{"compound": "initially bare TiN(100), after 5.6 exchanges per nm² of N for O", "system": "one impact of a neutral 25 eV Ar atom, incident along the normal, aimed at a point 0.1 Å from the highest Ti atom, on a line that passes 0.10 Å from Ti 0.2 Å below the top and 1.94 Å from N at the top, slab at 0 K, depths below the host's highest atom, negative above it", "method": "r2SCAN molecular dynamics", "remark": "one trajectory, not a mean", "E_kin of the slab at 171 fs [eV]": 9.26, "E_kin of the slab at 334.9 fs [eV]": 6.12}
{"compound": "MoP", "space_group": "P-6m2", "system": "N migration by the interstitial mechanism, in the fastest direction, within the (001) plane, under 1 bar of N2, as if the solution stayed dilute and no compound formed", "method": "PBEsol + harmonic transition-state theory on rescaled r2SCAN geometries and vibrations", "remark": "not checked against measurements", "log₁₀[Φ/(atoms m⁻¹ s⁻¹)] at 100 °C": -43.6, "log₁₀[Φ/(atoms m⁻¹ s⁻¹)] at 400 °C": -16.1, "log₁₀[Φ/(atoms m⁻¹ s⁻¹)] at 800 °C": -3.3}
{"compound": "amorphous 3:2:1 indium-gallium-zinc oxide", "system": "O atom (bonded to 3 In and 1 Zn; 3.84 Å from the defect) at an O vacancy holding one H (charge +1; as H on metal; the missing O was bonded to 2 In, 1 Ga and 1 Zn; nearest metals In at 2.0 Å, In at 2.1 Å, Ga at 2.7 Å, Zn at 2.9 Å and Zn at 3.0 Å)", "method": "HSE06 on r2SCAN geometries", "remark": "such values missed their lab check; a learned potential made the glass", "C_Q(¹⁷O) [MHz]": 5.56}
{"compound": "SiCl4 at the Si-terminated (111) surface of CoSi2 precovered by 3.4 acac per nm²", "system": "1.49 nm² cell, acac: acetylacetonate", "method": "optB88-vdW//rev-vdW-DF2", "remark": "the same calculation in rev-vdW-DF2 missed its lab check on clean surfaces; the surface itself rearranges; the layer rearranges into a lower form than its reference; the layer has a lower arrangement that the search missed", "surface binding energy of the adsorbate, E_b (negative if bound) [eV]": -0.50}